{"compound": "a-InGaZnO4 obtained at a quenching rate of 3 K ps⁻¹", "system": "Zn atom (bonded to 4 O at 1.94 to 2.12 Å), defect-free, quenched sample 1", "method": "LAK on r2SCAN geometries", "remark": "such values missed their lab check; a learned potential made the glass", "QCC C_Q for Zn-67 [MHz]": 16.1}